DFT results

Formula & Symmetry & System & Method & Remark & ω$_{max}$(Γ) [1/cm] \\
\hline
SrZnSi & P63/mmc & on the lattice of BaZnSi & MACE-MPA-0 (machine-learned potential) & without LO-TO splitting & 212 \\
B$_{5}$Al$_{2}$P$_{4}$As$_{3}$ & No. 160 & - & PET-OMAD-S (machine-learned potential) & without LO-TO splitting & 764 \\
Pt$_{6}$Ge$_{2}$Si & No. 189 & - & MACE-MPA-0 (machine-learned potential) & without LO-TO splitting & 296 \\
Bi$_{2}$CaSrO$_{6}$ & No. 146 & -2.25% (10$\bar{1}$0) biaxial strain, out-of-plane dimension fixed & r2SCAN meta-GGA & without LO-TO splitting & 647 \\